{"compound": "C", "space_group": "Fd-3m", "system": "Cl on C's site, charge +2, 1 unpaired electron, no free-carrier scattering, 1e20 defects/cm³, 300 K, relaxation-time approximation", "method": "PBEsol (partly with r2SCAN force constants) + T-matrix and Boltzmann transport", "remark": "the same calculation in r2SCAN missed its lab check on dopants that give free carriers; leaves out scattering by the defect's spin or reorientation; from a small supercell, whose images affect the defect strongly; the force constants are rough", "ν at 50% cumulative κL [THz]": 7.2, "phonon mean-free-path threshold below which 50% of heat conduction occurs [nm]": 240}
{"compound": "3C-silicon carbide", "system": "substitutional Be on the Si site, charge -1, 1 unpaired electron, no free-carrier scattering, 1e20 defects/cm³, 300 K, relaxation-time approximation", "method": "HSE06 (partly with r2SCAN force constants) + T-matrix and Boltzmann transport", "remark": "the same calculation in r2SCAN missed its lab check on dopants that give free carriers; the defect's scattering is probably a little low; leaves out scattering by the defect's spin or reorientation; may not be converged in the phonon mesh; from a small supercell, whose images affect the defect strongly", "ν at 50% cumulative κL [THz]": 3.7, "phonon mean-free-path threshold below which 50% of heat conduction occurs [nm]": 820}
{"compound": "zinc-blende GaAs", "space_group": "F-43m", "system": "Na on Ga's site, charge -2, no free-carrier scattering, 1e20 defects/cm³, 300 K, relaxation-time approximation", "method": "HSE06 (partly with r2SCAN force constants) + T-matrix and Boltzmann transport", "remark": "the same calculation in r2SCAN missed its lab check on dopants that give free carriers; the defect's scattering is probably a little low", "ν at 50% cumulative κL [THz]": 2.1, "phonon mean-free-path threshold below which 50% of heat conduction occurs [nm]": 93}
{"compound": "ZnInGaO4", "space_group": "R3m", "system": "Al on Zn's site, ordered model, charge +1, no free-carrier scattering, 1e20 defects/cm³, 300 K, relaxation-time approximation", "method": "PBEsol (partly with r2SCAN force constants) + T-matrix and Boltzmann transport", "remark": "the same calculation in r2SCAN missed its lab check on dopants that give free carriers; the defect's scattering is probably a little low; the real, disordered material conducts heat much less well", "ν at 50% cumulative κL [THz]": 1.6, "phonon mean-free-path threshold below which 50% of heat conduction occurs [nm]": 220}
{"compound": "c-boron nitride", "system": "interstitial Cu, charge +1, no free-carrier scattering, 1e20 defects/cm³, 300 K, relaxation-time approximation", "method": "HSE06 (partly with r2SCAN force constants) + T-matrix and Boltzmann transport", "remark": "the same calculation in r2SCAN missed its lab check on dopants that give free carriers; the defect's scattering is probably a little low; may not be converged in the phonon mesh; from a small supercell, whose images affect the defect strongly", "ν at 50% cumulative κL [THz]": 11, "phonon mean-free-path threshold below which 50% of heat conduction occurs [nm]": 77}
{"compound": "wurtzite GaN", "space_group": "P63mc", "system": "Bi on Ga's site, neutral, 1e20 defects/cm³, 300 K, relaxation-time approximation", "method": "r2SCAN + T-matrix and Boltzmann transport", "remark": "this method missed its lab check", "ν at 50% cumulative κL [THz]": 4.1, "phonon mean-free-path threshold below which 50% of heat conduction occurs [nm]": 110}
{"compound": "alpha-alumina", "system": "substitutional Ce on the Al site, charge +1, no free-carrier scattering, 1e20 defects/cm³, 300 K, relaxation-time approximation", "method": "PBEsol (partly with r2SCAN force constants) + T-matrix and Boltzmann transport", "remark": "the same calculation in r2SCAN missed its lab check on dopants that give free carriers; the defect's scattering is probably a little low; may not be converged in the phonon mesh", "ν at 50% cumulative κL [THz]": 5.1, "phonon mean-free-path threshold below which 50% of heat conduction occurs [nm]": 28}
{"compound": "β-Si3N4", "space_group": "P63/m", "system": "interstitial H, charge +1, no free-carrier scattering, 1e20 defects/cm³, 300 K, relaxation-time approximation", "method": "HSE06 (partly with r2SCAN force constants) + T-matrix and Boltzmann transport", "remark": "the same calculation in r2SCAN missed its lab check on dopants that give free carriers; the defect's scattering is probably a little low; this method makes the pure crystal's conductivity far too high", "ν at 50% cumulative κL [THz]": 4.5, "phonon mean-free-path threshold below which 50% of heat conduction occurs [nm]": 290}
{"compound": "zinc-blende aluminum arsenide", "space_group": "F-43m", "system": "substitutional F on the As site, neutral, F relaxed off the site, like an interstitial beside a vacancy, 1e20 defects/cm³, 300 K, relaxation-time approximation", "method": "r2SCAN + T-matrix and Boltzmann transport", "remark": "this method missed its lab check", "ν at 50% cumulative κL [THz]": 1.5, "phonon mean-free-path threshold below which 50% of heat conduction occurs [nm]": 360}
{"compound": "β-gallium oxide", "space_group": "C2/m", "system": "substitutional Li on the Ga site, tetrahedral Ga site, charge -2, no free-carrier scattering, 1e20 defects/cm³, 300 K, relaxation-time approximation", "method": "r2SCAN + T-matrix and Boltzmann transport", "remark": "this method missed its lab check on dopants that give free carriers; the defect's scattering is probably a little low; the change in the bonds probably reaches beyond the atoms calculated", "ν at 50% cumulative κL [THz]": 2.1, "phonon mean-free-path threshold below which 50% of heat conduction occurs [nm]": 84}
{"compound": "zinc-blende indium phosphide", "system": "substitutional S on the P site, charge +1, no free-carrier scattering, 1e20 defects/cm³, 300 K, relaxation-time approximation", "method": "r2SCAN + T-matrix and Boltzmann transport", "remark": "this method missed its lab check on dopants that give free carriers; the defect's scattering is probably a little low", "ν at 50% cumulative κL [THz]": 1.4, "phonon mean-free-path threshold below which 50% of heat conduction occurs [nm]": 500}
{"compound": "diamond cubic Si", "space_group": "Fd-3m", "system": "Sc on Si's site, charge +1, Sc relaxed off the site, no free-carrier scattering, 1e20 defects/cm³, 300 K, relaxation-time approximation", "method": "HSE06 (partly with r2SCAN force constants) + T-matrix and Boltzmann transport", "remark": "the same calculation in r2SCAN missed its lab check on dopants that give free carriers; rough, as its electronic state depends on the k-points; rough, as it relaxed to another structure than r2SCAN's; that move may be an artifact of one k-point; rough, as its distortion may be an artifact of one k-point", "ν at 50% cumulative κL [THz]": 1.0, "phonon mean-free-path threshold below which 50% of heat conduction occurs [nm]": 1800}